Computed values

Sn5S6 (space group C2/m, #12), (100) surface plane
functional: r²SCAN+rVV10
surface energy: 0.17 J/m2